DFT results

- LaS (100) (Fm-3m)/W (110) (Im-3m): r2SCAN+rVV10 separation work 1.92 J m-2, shortest distance across the interface 2.66 angstrom, work function difference (LaS minus W) -2.95 eV
- P2/c NiWO4(120) on C2/c BiVO4(010): r2SCAN+rVV10 with HSE06 band edges VBO (NiWO₄ − BiVO₄) 0.107 eV, CBO (NiWO₄ − BiVO₄) 0.855 eV
- IrGe (001) (Pnma)/BeSe (110) (F-43m), coincidence cell 2: r2SCAN+rVV10 (remark: this method failed a lab check: work of separation) separation work 0.613 J m-2
- 1L SnSe/TaSe₂: r2SCAN+rVV10 with HSE06 band edges (remark: this method failed a lab check: a barrier's change between two contacts, against spectra) Schottky barrier height for electrons 1.55 eV, Schottky barrier height for holes -0.00950 eV
- Rb₂Se₃ (110) (Cmc2₁)/CuInS₂ (101) (I-42d): r2SCAN+rVV10 separation work 0.557 J m-2, shortest distance across the interface 2.59 angstrom, interface dipole (ID) -1.44 eV
- Cu₂SnTe₃ (010) (Imm2)/Au (100) (Fm-3m), coincidence cell 3: r2SCAN+rVV10 separation work 1.06 J m-2, shortest distance across the interface 2.60 angstrom, work function difference (Cu₂SnTe₃ minus Au) -0.587 eV
- Tb (0001) (P6₃/mmc)/YH₂ (111) (Fm-3m): r2SCAN+rVV10 separation work 1.98 J m-2, shortest distance across the interface 2.25 angstrom, work function difference (Tb minus YH₂) 0.421 eV
- CuZn (110)/fluorite-structured ThO₂ (111) interface: r2SCAN+rVV10 (remark: this method failed a lab check: a work of adhesion's change between two substrates) ideal work of separation (W_sep) 0.750 J m-2, adhesion energy W_ad (capped at twice the metal's surface energy) 0.749 J m-2, equilibrium wetting angle θ_eq 122 °